Calculated properties

orthorhombic Sr2Ag3 (Cmcm)
functional: DFT-r2SCAN
absorption cross section per unit volume of a small sphere in water from 400 to 700 nm: 36 μm²/μm³
absorption cross section per unit volume of a small sphere in water from 700 to 1350 nm: 7.3 μm²/μm³

orthorhombic LaNi3In6 (Pmmn)
functional: DFT-r2SCAN
remark: metallic, and in good metals electrons carry most of the heat
bulk-to-shear modulus ratio: 1.92
longitudinal sound velocity: 4.17 km/s
sound velocity vT (shear mode): 2.31 km/s
average speed of sound: 2.58 km/s
Debye temperature θD: 282 K
minimum lattice thermal conductivity κ_min: 0.66 W m⁻¹ K⁻¹